Calculated properties

Formula; Space group; System; Method; Remark; Result
KMnSbCl6; P312; neutral Cu interstitial, 27-atom cell; PBEsol+U; -; "net spin moment of the cell 14 μB; largest spin moment on one atom 4.431 μB"
ferroelectric LiTaO3; R3c; Te substituting for Ta, 25% Te; r2SCAN+D3(BJ); -; "net spin moment of the cell 1 μB; largest spin moment on one atom 0.166 μB"
monoclinic Mg1 O8 Sn2 Zn3; C2/m; neutral zinc vacancy (6-fold site), 28-site supercell; optB88-vdW; -; "net spin moment of the cell 2.001 μB; largest spin moment on one atom 0.199 μB"
orthorhombic magnesium orthosilicate; Fddd; gallium-on-silicon substitution, substituted fraction x = 1/4; EV93; -; "net spin moment of the cell 0.999 μB; largest spin moment on one atom 0.115 μB"
Mg3MnO4; Pmmm; F substituting for O (site 1 of 3), 1 in 16; PBEsol+SOC; doubtful; "net spin moment of the cell 0.045 μB; largest spin moment on one atom 4.255 μB; largest orbital moment on one atom, in size 0.023 μB"
BaSrZnWO6; F-43m; neutral Ba vacancy, 40-atom cell; DFT (PBEsol); -; "net spin moment of the cell 1.963 μB; largest spin moment on one atom 0.100 μB"
cubic As1 Br6 Fr2 Na1; Fm-3m; neutral francium vacancy, 40-site supercell; DFT (PBEsol); doubtful: the moment doesn't fit the electron count, so bands are partly filled on this k-mesh; "net spin moment of the cell 0.799 μB; largest spin moment on one atom 0.025 μB"
KSnSb; P63mc; neutral Sb interstitial, 24-atom cell; DFT (PBEsol); doubtful; "net spin moment of the cell 0.457 μB; largest spin moment on one atom 0.068 μB"
monoclinic I3 Nb1 Se1; C2/c; antimony-on-selenium substitution, substituted fraction x = 1/8; r2SCAN+D3(BJ); -; "net spin moment of the cell 1 μB; largest spin moment on one atom 0.252 μB"
AlSb; F-43m; Ni substituting for Al, 1 in 27; DFT (PBEsol); doubtful: the moment doesn't fit the electron count, so bands are partly filled on this k-mesh; "net spin moment of the cell 1.25 μB; largest spin moment on one atom 0.459 μB"
UCu2P2O10; C2/m; neutral H interstitial, 30-atom cell; r2SCAN meta-GGA; doubtful; "net spin moment of the cell 0.248 μB; largest spin moment on one atom 0.625 μB"
trigonal ordered AlP0.5As0.5; P3m1; tin-on-aluminum substitution (site 5 of 8), substituted fraction x = 1/32; r2SCAN meta-GGA; doubtful: the moment doesn't fit the electron count, so bands are partly filled on this k-mesh; "net spin moment of the cell 0.556 μB; largest spin moment on one atom 0.083 μB"
trigonal Co2 F6 Fe1; P-31m; copper-on-cobalt substitution, substituted fraction x = 1/6; r2SCAN meta-GGA; -; "net spin moment of the cell 0.458 μB; largest spin moment on one atom 3.890 μB"
KBaCoH6; F-43m; neutral K vacancy, 36-atom cell; r2SCAN meta-GGA; -; "net spin moment of the cell 1 μB; largest spin moment on one atom 0.250 μB"
alpha-Al2O3; R-3c; Fe substituting for Al, 1 in 16; DFT (PBEsol); doubtful: two programs disagree under PBEsol; "net spin moment of the cell 5 μB; largest spin moment on one atom 3.992 μB"
monoclinic lithium orthotantalate; P2/c; neutral lithium vacancy (site 1 of 6), 48-site supercell; SCAN; -; "net spin moment of the cell 1 μB; largest spin moment on one atom 0.544 μB"
triclinic Rb1 S2 Sb1; P-1; lead-on-antimony substitution (site 2 of 2), Pb doping level: 12.5%; DFT (PBEsol); -; "net spin moment of the cell 1 μB; largest spin moment on one atom 0.192 μB"
spinel zinc gallate; Fd-3m; gold-on-gallium substitution, Au doping level: 12.5%; DFT-LDA; doubtful: the moment doesn't fit the electron count, so bands are partly filled on this k-mesh; "net spin moment of the cell 1.333 μB; largest spin moment on one atom 0.557 μB"
AgInPtO4; Imma; Pb substituting for In, 1 in 4; SCAN+rVV10; doubtful: the moment doesn't fit the electron count, so bands are partly filled on this k-mesh; "net spin moment of the cell 0.667 μB; largest spin moment on one atom 0.094 μB"
Ba2LaRuO6; R-3; Y substituting for Ba, 1 in 6; r2SCAN meta-GGA; not the ground state; "net spin moment of the cell 8 μB; largest spin moment on one atom 1.704 μB"
triclinic Cd1 Hg1 Se3 Zn1; P1; neutral zinc vacancy (site 1 of 2), 24-site supercell; r2SCAN meta-GGA; doubtful: the moment doesn't fit the electron count, so bands are partly filled on this k-mesh; "net spin moment of the cell 0.668 μB; largest spin moment on one atom 0.076 μB"
delafossite ScCuO2; R-3m; Rh substituting for Cu, 1 in 13; DFT (PBEsol); doubtful; "net spin moment of the cell 1.978 μB; largest spin moment on one atom 0.860 μB"
KSrRhH6; F-43m; Pt substituting for Rh, 1 in 8; r2SCAN+D3(BJ)-ATM; doubtful: the moment doesn't fit the electron count, so bands are partly filled on this k-mesh; "net spin moment of the cell 0.778 μB; largest spin moment on one atom 0.061 μB"
chlorargyrite (silver chloride); -; platinum-on-silver substitution, substituted fraction x = 1/16; r2SCAN meta-GGA; -; "net spin moment of the cell 1 μB; largest spin moment on one atom 0.678 μB"
tetragonal F5 Fr4 Tl1; I4; oxygen-on-fluorine substitution (5-fold site), substituted fraction x = 1/15; r2SCAN meta-GGA; -; "net spin moment of the cell 1 μB; largest spin moment on one atom 0.519 μB"
trigonal Br6 Cs1 Sb1 Sr1; P312; neutral antimony antisite on the bromine site, 27-site supercell; SOGGA; -; "net spin moment of the cell 1.999 μB; largest spin moment on one atom 0.667 μB"
monoclinic Cl2 Cs1 Cu2 I1; P21/m; neutral chlorine self-interstitial, 24-site supercell; r2SCAN meta-GGA; -; "net spin moment of the cell 1 μB; largest spin moment on one atom 0.190 μB"
monoclinic indium disilicate; C2/m; niobium-on-indium substitution, substituted fraction x = 1/6; AK13; -; "net spin moment of the cell 2 μB; largest spin moment on one atom 1.676 μB"
tetragonal Ba1 Ge1 Li2 O4; I-42m; gallium-on-germanium substitution, Ga doping level: 12.5%; r2SCAN meta-GGA; -; "net spin moment of the cell 1 μB; largest spin moment on one atom 0.166 μB"
fergusonite gadolinium niobate; -; bismuth-on-niobium substitution, substituted fraction x = 1/4; r2SCAN meta-GGA; -; "net spin moment of the cell 28 μB; largest spin moment on one atom 6.750 μB"
ordered In0.5Ga0.5Te; -; zinc-on-indium substitution in a sheet, substituted fraction x = 1/9; HSE06 hybrid DFT; doubtful; net spin moment of the cell 1 μB
brownmillerite Sr2In2O5; -; manganese-on-indium substitution (6-fold site), substituted fraction x = 1/8; r2SCAN meta-GGA; -; "net spin moment of the cell 4 μB; largest spin moment on one atom 3.414 μB"